Computed values

Crystal & Case & Theory & Remark & Result \\
\hline
amorphous SiO2 with 4.1 Si-CH3 per nm² & reaction C-H* + RuO4 → C-(RuO4·H)*, 1.45 nm² cell & ωB97M-V//r2SCAN+rVV10 & r2SCAN+rVV10 missed its lab check on barriers; may include the release of crowding strain; one patch of a glass that a learned potential made; the slab may have a lower form & transition-state energy (relative to the separated reactants) 0.82 eV \\
indium-doped wurtzite AlN (25% of cation sites) & zero stress, single Al36In12N48 SQS, homogeneous polarization switching via the nonpolar h-BN-like phase & LDA & not checked against measurements & switching barrier 306.1 meV per formula unit; energy of the reversed state relative to the start, with the dopants left in place 1.1 meV per formula unit; spontaneous polarization (half the charge switched along c) 129.6 μC/cm² \\
reactant complex of the gas-phase ligand exchange Ni(EtCp)2 + AlH3 → NiH(EtCp) + AlH2(EtCp) & S = 1 & ωB97X-D3(BJ) & - & Al-C distance (bond that the reaction forms) 2.33 Å; Al-C Mayer bond order (bond that the reaction forms) 0.38 \\
reaction Ti(CH3CH(CH2)CH3)(N(CH3)2)2Cl* → Ti(CH3C(CH2)CH3)(N(CH3)2)2Cl* + H* on Al-terminated γ-TiAl(110) & - & optB88-vdW//rev-vdW-DF2 & the same calculation in rev-vdW-DF2 missed its lab check; further bonds break past the saddle & activation barrier from the adsorbed reactant 1.32 eV \\